crystal & space group & theory & remark & highest Γ-point phonon frequency [cm^-1] \\
\hline
K2MoF5 & P4/mmm & DFT-LDA & not the ground state; without LO-TO splitting & 649 \\